Calculations on a free-standing 2D crystal of In2TeSe [R3m] (1L) with PBE+D4 (remark: doubtful) yield an ionization potential of 5.30 eV.

Calculations on a slab model of the (001) surface of SrS (around 12 Å in thickness) with PBE yield an ionization potential of 4.57 eV.

Calculations on a (100) slab of SiO2 [I41/amd] (film 5.3 angstroms in thickness) with r2SCAN yield an ionization potential of 7.12 eV. In experiments on SiO2 (amorphous), the ionisation energy is 9.4 eV.

With rev-vdW-DF2, we obtain for a free-standing 2D crystal of In4TeSeS2 [Pm] (2 monolayers) (remark: doubtful) an ionization potential of 6.04 eV.

With HSE06, we obtain for a sheet of BiIr2NbS8 [Pmn21] (1 layer) (remark: doubtful) an ionization potential of 6.34 eV.

Calculations on the (110) surface of Cs2SiF6 [Fm-3m] (12.5 Å film) with r2SCAN yield an ionization potential of 8.17 eV.

With PBE+D3(BJ), we obtain for a sheet of SnP2S6 [R3] (2 layers) an ionization potential of 6.20 eV.

With HSE06, we obtain for a free-standing 2D crystal of Pt2SnS2Te2Se2 an ionization potential of 6.08 eV.

With PBE, we obtain for a (100) slab of In2ScN3 [Cmc21] (film 10.7 angstroms in thickness) an ionization potential of 5.40 eV.

Calculations on a (11-20) slab of wurtzite InSb [P63mc] (film 6.9 angstroms in thickness) with PBEsol yield an ionization potential of 4.94 eV. Experimentally, InSb (F-43m) has an ionisation energy of 4.77 eV.

With PBE, we obtain for a (100) slab of t-HfO2 (film 7.1 angstroms in thickness) an ionization potential of 5.71 eV.

With PBEsol, we obtain for a (10-10) slab of wurtzite AlN (film 8.1 angstroms in thickness) an ionization potential of 5.71 eV. When AlN (P63mc) is measured, the ionisation energy is 9.5 eV (air-exposed epitaxial film, unchanged after sputter and anneal, synchrotron ARUPS).